{"formula": "interstitial O at the coincidence interface of tetragonal MoSi2(110) with bcc Ta(110)", "case": "one solute atom per 1.06 nm², matched at 3:7 surface cells, rotated by 24.7°, Ta strained by 1.4% and -3.1%", "xc": "RPBE", "remark": "not checked against measurements; an idealized interface, with no sites tried inside the Ta", "segregation energy from an interstitial site in bulk MoSi2 (negative if bound) (most stable site) [eV]": -4.56}
{"formula": "interstitial N at the coincidence interface of tetragonal MoSi2(110) with N-terminated TiN(111)", "case": "areal solute density 1/0.71 nm⁻², commensurate 4:9 surface cells, θ = 0.1°, ε(TiN) = 0.9%, 0.6%", "xc": "PBEsol", "remark": "not checked against measurements; an idealized interface, with no sites tried inside the TiN", "segregation energy from an interstitial site in bulk MoSi2 (negative if bound) (most stable site) [eV]": -2.89}
{"formula": "C11b MoSi2 (103)[010] symmetric tilt grain boundary containing interstitial F", "case": "solute concentration at the boundary of 1 atom/0.99 nm²", "xc": "RPBE", "remark": "not checked against measurements", "segregation energy from an interstitial site in bulk MoSi2 (negative if bound) (most stable site) [eV]": -1.56}
{"formula": "interstitial B at the coincidence interface of tetragonal MoSi2(110) with β-Si3N4(0001)", "case": "one solute atom per 0.53 nm², matched at 3:1 surface cells, rotated by 29.9°, Si3N4 strained by 3.1% and 2.8%", "xc": "RPBE", "remark": "not checked against measurements; an idealized interface, with no sites tried inside the Si3N4", "segregation energy from an interstitial site in bulk MoSi2 (negative if bound) (most stable site) [eV]": -3.19}